DFT results

gaseous IrOCl4, name: tetrachlorooxoiridium by r2SCAN-D4//ωB97X-D3(BJ) (remark: not checked against measurements; this method's vertical and adiabatic electronic energies are in an impossible order, so at least one is poor) -> adiabatic ionization energy (the cation is rearranged) 10.37 eV
gaseous Co(CO)2(NCMe), name: (acetonitrile)dicarbonylcobalt by ωB97M-V//ωB97X-D3(BJ) (remark: not checked against measurements) -> adiabatic ionization energy (the cation is rearranged) 5.69 eV